Relaxed structures from a DFT study of a neutral Al atom on Ge's site in Cl-covered Ge(001)-2×1

They can include metastable forms and reference structures, such as a clean host or a free molecule. Learned potentials proposed many of the starting structures, and made any amorphous part.

A slab (AlCl8Ge111H16), relaxed in r2SCAN+rVV10 with the first 32 atoms held:
136
Lattice="11.3144 0 0 0 11.3144 0 0 0 35" pbc="T T F"
H 3.415 0.586 6
H 9.072 0.586 6
H 5.071 2.242 6
H 10.728 2.242 6
H 0.586 3.415 6
H 6.244 3.415 6
H 2.242 5.071 6
H 7.899 5.071 6
H 3.415 6.244 6
H 9.072 6.244 6
H 5.071 7.899 6
H 10.728 7.899 6
H 0.586 9.072 6
H 6.244 9.072 6
H 2.242 10.728 6
H 7.899 10.728 6
Ge 4.243 1.414 7
Ge 9.9 1.414 7
Ge 1.414 4.243 7
Ge 7.072 4.243 7
Ge 4.243 7.072 7
Ge 9.9 7.072 7
Ge 1.414 9.9 7
Ge 7.072 9.9 7
Ge 0 0 8.414
Ge 5.657 0 8.414
Ge 2.829 2.829 8.414
Ge 8.486 2.829 8.414
Ge 0 5.657 8.414
Ge 5.657 5.657 8.414
Ge 2.829 8.486 8.414
Ge 8.486 8.486 8.414
Ge 1.413 1.414 9.818
Ge 7.071 1.417 9.823
Ge 4.245 4.242 9.823
Ge 9.897 4.244 9.817
Ge 1.416 7.072 9.824
Ge 7.073 7.069 9.817
Ge 4.243 9.899 9.818
Ge 9.901 9.901 9.824
Ge 2.829 0 11.232
Ge 8.486 0.005 11.24
Ge 5.658 2.829 11.247
Ge 11.309 2.829 11.228
Ge 2.834 5.658 11.24
Ge 8.486 5.657 11.235
Ge 0 8.486 11.244
Ge 5.657 8.48 11.227
Ge 4.237 1.408 12.65
Ge 1.409 4.239 12.633
Ge 7.067 9.894 12.632
Ge 9.901 1.424 12.651
Ge 7.076 4.248 12.654
Ge 4.253 7.072 12.651
Ge 9.897 7.068 12.65
Ge 1.419 9.905 12.65
Ge 0.005 0.009 14.071
Ge 2.811 2.826 14.059
Ge 8.491 2.837 14.082
Ge 0.003 5.646 14.061
Ge 5.666 5.663 14.083
Ge 2.838 8.49 14.071
Ge 8.475 8.489 14.061
Ge 5.655 11.296 14.059
Ge 1.412 1.418 15.5
Ge 7.05 1.411 15.453
Ge 4.239 4.221 15.453
Ge 9.901 4.267 15.497
Ge 1.418 7.069 15.459
Ge 7.095 7.073 15.497
Ge 4.246 9.897 15.5
Ge 9.897 9.904 15.459
Ge 8.483 0.009 16.873
Ge 5.663 2.834 16.872
Ge 11.305 2.832 16.933
Ge 2.838 5.654 16.873
Ge 8.486 5.658 16.942
Ge 0.008 8.494 16.874
Ge 5.661 8.476 16.933
Ge 2.827 11.313 16.936
Ge 4.268 1.44 18.288
Ge 9.875 1.395 18.326
Al 7.05 4.221 18.311
Ge 1.437 4.266 18.31
Ge 4.223 7.046 18.326
Ge 9.927 7.099 18.289
Ge 1.395 9.881 18.309
Ge 7.094 9.922 18.31
Ge 5.689 0.039 19.73
Ge 8.448 2.794 19.745
Ge 2.868 2.86 19.731
Ge 5.623 5.62 19.745
Ge 0.02 5.685 19.731
Ge 2.796 8.458 19.737
Ge 8.514 8.506 19.731
Ge 11.287 11.282 19.737
Ge 1.417 1.42 21.049
Ge 4.249 9.904 21.049
Ge 9.904 4.223 21.054
Ge 7.052 7.075 21.054
Ge 7.091 1.405 21.239
Ge 4.233 4.262 21.239
Ge 1.41 7.065 21.231
Ge 9.894 9.896 21.231
Ge 2.831 0.003 22.44
Ge 8.486 5.658 22.431
Ge 0.017 2.837 22.454
Ge 5.665 8.503 22.454
Ge 5.654 2.825 22.678
Ge 2.817 5.656 22.706
Ge 11.311 8.482 22.69
Ge 8.484 11.304 22.706
Ge 4.181 1.352 23.991
Ge 9.97 1.479 23.985
Ge 1.352 4.181 24.017
Ge 7.133 4.304 23.976
Ge 9.831 7.002 23.99
Ge 4.309 7.141 23.985
Ge 7.01 9.837 24.017
Ge 1.479 9.965 23.983
Ge 0.525 0.523 25.248
Ge 9.001 3.347 25.243
Ge 6.177 6.172 25.243
Ge 3.351 9.011 25.247
Ge 2.31 2.302 25.259
Ge 10.78 5.13 25.258
Ge 7.959 7.951 25.258
Ge 5.131 10.796 25.259
Cl 5.633 0.003 27.284
Cl 2.832 2.804 27.284
Cl 8.466 2.81 27.256
Cl 5.639 5.637 27.256
Cl 11.292 5.654 27.279
Cl 2.813 8.481 27.26
Cl 8.482 8.463 27.28
Cl 11.31 11.3 27.262

A slab (AlCl8Ge111H16), relaxed in r2SCAN+rVV10 with the first 32 atoms held:
136
Lattice="11.3144 0 0 0 11.3144 0 0 0 35" pbc="T T F"
H 3.415 0.586 6
H 9.072 0.586 6
H 5.071 2.242 6
H 10.728 2.242 6
H 0.586 3.415 6
H 6.244 3.415 6
H 2.242 5.071 6
H 7.899 5.071 6
H 3.415 6.244 6
H 9.072 6.244 6
H 5.071 7.899 6
H 10.728 7.899 6
H 0.586 9.072 6
H 6.244 9.072 6
H 2.242 10.728 6
H 7.899 10.728 6
Ge 4.243 1.414 7
Ge 9.9 1.414 7
Ge 1.414 4.243 7
Ge 7.072 4.243 7
Ge 4.243 7.072 7
Ge 9.9 7.072 7
Ge 1.414 9.9 7
Ge 7.072 9.9 7
Ge 0 0 8.414
Ge 5.657 0 8.414
Ge 2.829 2.829 8.414
Ge 8.486 2.829 8.414
Ge 0 5.657 8.414
Ge 5.657 5.657 8.414
Ge 2.829 8.486 8.414
Ge 8.486 8.486 8.414
Ge 1.415 1.415 9.819
Ge 7.071 1.408 9.818
Ge 4.242 4.242 9.828
Ge 9.907 4.243 9.812
Ge 1.408 7.071 9.818
Ge 7.072 7.072 9.822
Ge 4.243 9.907 9.812
Ge 9.9 9.9 9.825
Ge 2.831 0.002 11.239
Ge 0.002 2.831 11.239
Ge 5.675 2.828 11.244
Ge 8.487 5.639 11.232
Ge 2.828 5.675 11.244
Ge 5.639 8.487 11.232
Ge 11.312 8.483 11.251
Ge 8.483 11.312 11.251
Ge 7.072 4.253 12.644
Ge 4.253 7.072 12.644
Ge 4.239 1.419 12.651
Ge 9.909 1.415 12.652
Ge 1.419 4.239 12.651
Ge 9.885 7.065 12.651
Ge 1.415 9.908 12.652
Ge 7.066 9.885 12.651
Ge 0.006 0.006 14.079
Ge 2.82 2.82 14.094
Ge 8.489 2.839 14.058
Al 5.665 5.665 14.081
Ge 11.307 5.651 14.071
Ge 2.839 8.489 14.058
Ge 8.479 8.479 14.095
Ge 5.65 11.307 14.07
Ge 1.41 1.41 15.501
Ge 7.067 1.423 15.458
Ge 4.243 4.243 15.455
Ge 9.891 4.247 15.5
Ge 1.423 7.067 15.458
Ge 7.07 7.07 15.503
Ge 4.247 9.891 15.499
Ge 9.903 9.904 15.459
Ge 8.481 0.003 16.873
Ge 5.634 2.825 16.878
Ge 11.312 2.833 16.934
Ge 2.825 5.634 16.878
Ge 8.491 5.68 16.941
Ge 0.003 8.481 16.873
Ge 5.679 8.491 16.94
Ge 2.833 11.311 16.934
Ge 4.27 1.426 18.326
Ge 9.874 1.395 18.311
Ge 7.047 4.221 18.3
Ge 1.426 4.271 18.326
Ge 4.221 7.048 18.3
Ge 9.935 7.09 18.327
Ge 1.395 9.875 18.311
Ge 7.089 9.935 18.326
Ge 8.45 2.803 19.733
Ge 2.857 2.857 19.736
Ge 5.626 5.626 19.729
Ge 2.802 8.45 19.733
Ge 8.518 8.518 19.736
Ge 11.283 11.284 19.732
Ge 5.688 0.031 19.757
Ge 0.031 5.688 19.757
Ge 1.413 1.413 21.054
Ge 9.893 4.242 21.061
Ge 7.07 7.07 21.051
Ge 4.242 9.893 21.061
Ge 7.073 1.422 21.244
Ge 4.244 4.244 21.234
Ge 1.422 7.073 21.244
Ge 9.901 9.902 21.237
Ge 11.311 2.825 22.442
Ge 8.479 5.657 22.445
Ge 5.657 8.479 22.445
Ge 2.825 11.312 22.442
Ge 8.488 0.002 22.693
Ge 5.656 2.834 22.696
Ge 2.834 5.656 22.696
Ge 0.001 8.488 22.693
Ge 4.176 1.349 23.989
Ge 9.966 1.478 23.997
Ge 1.349 4.176 23.989
Ge 7.133 4.311 24.001
Ge 9.834 7.007 23.99
Ge 4.312 7.133 24.001
Ge 7.007 9.834 23.99
Ge 1.478 9.966 23.997
Ge 2.306 2.306 25.248
Ge 9.011 3.354 25.25
Ge 10.792 5.135 25.244
Ge 3.354 9.01 25.249
Ge 5.135 10.792 25.245
Ge 0.525 0.525 25.254
Ge 6.185 6.184 25.261
Ge 7.966 7.966 25.25
Cl 0.004 0.004 27.274
Cl 5.663 0.006 27.261
Cl 2.837 2.837 27.263
Cl 8.491 2.832 27.27
Cl 0.007 5.663 27.261
Cl 5.665 5.665 27.282
Cl 2.831 8.49 27.269
Cl 8.499 8.499 27.264

A slab (AlCl7Ge111H16), relaxed in r2SCAN+rVV10 with the first 32 atoms held:
135
Lattice="11.3144 0 0 0 11.3144 0 0 0 35" pbc="T T F"
H 3.415 0.586 6
H 9.072 0.586 6
H 5.071 2.242 6
H 10.728 2.242 6
H 0.586 3.415 6
H 6.244 3.415 6
H 2.242 5.071 6
H 7.899 5.071 6
H 3.415 6.244 6
H 9.072 6.244 6
H 5.071 7.899 6
H 10.728 7.899 6
H 0.586 9.072 6
H 6.244 9.072 6
H 2.242 10.728 6
H 7.899 10.728 6
Ge 4.243 1.414 7
Ge 9.9 1.414 7
Ge 1.414 4.243 7
Ge 7.072 4.243 7
Ge 4.243 7.072 7
Ge 9.9 7.072 7
Ge 1.414 9.9 7
Ge 7.072 9.9 7
Ge 0 0 8.414
Ge 5.657 0 8.414
Ge 2.829 2.829 8.414
Ge 8.486 2.829 8.414
Ge 0 5.657 8.414
Ge 5.657 5.657 8.414
Ge 2.829 8.486 8.414
Ge 8.486 8.486 8.414
Ge 1.414 1.414 9.818
Ge 7.072 1.414 9.824
Ge 4.243 4.243 9.824
Ge 9.9 4.243 9.818
Ge 1.414 7.072 9.824
Ge 7.072 7.071 9.818
Ge 4.243 9.9 9.818
Ge 9.9 9.9 9.824
Ge 2.829 0 11.226
Ge 8.486 0 11.237
Ge 0 2.829 11.226
Ge 5.658 2.828 11.237
Ge 2.828 5.658 11.237
Ge 8.486 5.657 11.227
Ge 0.001 8.486 11.237
Ge 5.657 8.485 11.227
Ge 4.239 1.409 12.643
Ge 9.905 1.419 12.644
Ge 1.41 4.239 12.643
Ge 7.076 4.246 12.644
Ge 4.247 7.076 12.644
Ge 9.896 7.067 12.644
Ge 1.419 9.905 12.644
Ge 7.068 9.895 12.643
Ge 0.007 0.006 14.058
Ge 2.823 2.822 14.054
Ge 8.493 2.835 14.058
Ge 5.662 5.662 14.056
Ge 11.308 5.651 14.056
Ge 2.835 8.493 14.058
Ge 8.481 8.48 14.056
Ge 5.652 11.308 14.055
Ge 7.072 1.413 15.449
Ge 1.414 7.072 15.45
Ge 1.416 1.416 15.488
Ge 4.241 4.241 15.451
Ge 9.901 4.244 15.49
Ge 7.071 7.071 15.484
Ge 4.245 9.901 15.49
Ge 9.901 9.901 15.452
Ge 2.83 0.002 16.91
Ge 8.486 0 16.857
Ge 0.003 2.83 16.91
Ge 5.657 2.826 16.854
Ge 2.826 5.657 16.855
Ge 8.484 5.659 16.907
Ge 0 8.485 16.857
Ge 5.66 8.483 16.907
Ge 4.268 1.433 18.3
Ge 9.88 1.397 18.294
Ge 7.048 4.223 18.292
Ge 1.433 4.267 18.3
Ge 4.224 7.048 18.292
Ge 9.915 7.095 18.296
Ge 1.397 9.88 18.294
Ge 7.095 9.914 18.296
Ge 5.689 0.015 19.711
Ge 8.457 2.806 19.705
Ge 2.864 2.864 19.71
Ge 5.629 5.628 19.708
Ge 0.015 5.688 19.711
Ge 2.806 8.456 19.705
Ge 8.513 8.513 19.721
Ge 11.284 11.284 19.704
Ge 1.416 1.416 21.02
Ge 9.884 4.252 21.047
Ge 7.066 7.066 21.045
Ge 4.252 9.884 21.047
Ge 7.079 1.408 21.192
Ge 4.249 4.249 21.213
Ge 1.408 7.078 21.192
Ge 9.904 9.904 21.212
Ge 2.827 -0.001 22.402
Ge -0.001 2.827 22.402
Ge 8.463 5.658 22.452
Ge 5.658 8.463 22.452
Ge 5.677 2.818 22.636
Ge 2.818 5.676 22.636
Ge 8.49 0.009 22.656
Ge 0.009 8.49 22.655
Ge 4.191 1.351 23.932
Ge 1.351 4.19 23.931
Ge 9.985 1.47 23.964
Ge 7.123 4.245 24.01
Ge 9.836 7.038 23.971
Ge 4.246 7.123 24.009
Ge 7.038 9.836 23.971
Ge 1.471 9.985 23.964
Al 6.253 6.252 25.055
Ge 0.552 0.551 25.218
Ge 2.332 2.332 25.179
Ge 9.044 3.346 25.195
Ge 10.801 5.148 25.193
Ge 3.346 9.043 25.195
Ge 5.148 10.801 25.193
Ge 8.023 8.023 25.29
Cl 5.644 0.012 27.223
Cl 2.907 2.908 27.178
Cl 8.494 2.871 27.23
Cl 0.013 5.645 27.222
Cl 2.872 8.493 27.23
Cl 8.696 8.697 27.224
Cl 0.076 0.075 27.261
